{"compound": "NiIn2AlO6", "space_group": "No. 146", "method": "r²SCAN-L", "net magnetic moment [μB/atom]": 0.1}
{"compound": "CrPd5Cu2", "space_group": "No. 139", "system": "on the lattice of CrNi5Cu2", "method": "AM05", "density of states within about 0.2 eV of the Fermi level [states/eV per atom]": 0.719, "spin polarisation near the Fermi level [%]": 30.59, "largest spin moment on one atom [μB]": 1.968}
{"compound": "2H-SiC", "system": "started as wurtzite", "method": "DFT-LDA", "formation energy [eV/atom]": -0.3, "measured": "SiC (phase not stated): formation enthalpy -65.3 kJ/mol, or -0.338 eV/atom (298 K)"}
{"compound": "AuNiS2", "space_group": "C2/c", "method": "MACE-MPA-0 (machine-learned potential)", "remark": "without LO-TO splitting", "highest zone-center phonon frequency [cm-1]": 363}
{"compound": "Co2PdNi6", "space_group": "C2/m", "method": "EAM (force field)", "remark": "without LO-TO splitting", "highest zone-center phonon frequency [cm-1]": 291}
{"compound": "PdAuAl2", "space_group": "C2/m", "method": "r²SCAN", "formation energy [eV/atom]": -0.6}
{"compound": "Y2Pd3ZnSi4", "space_group": "No. 115", "system": "+2% biaxial strain in the (001) plane, other dimensions held", "method": "GGA-PBEsol", "calculated band gap [eV]": 0.0}
{"compound": "BaSr2CaS4", "space_group": "Cmmm", "system": "-1% biaxial strain in the (001) plane", "method": "MS0", "remark": "doubtful", "mean electron effective mass [m_e]": 0.45}